[MACE-MPA-0 (machine-learned potential)] Pt-Pd-Bi compound Pt₄Pd₄Bi (I4/mmm): ΔEf = -0.12 eV per atom
[rev-vdW-DF2] Ni₃PtO₈ (nickel platinum oxide) (P-3m1): ΔEf = -0.78 eV per atom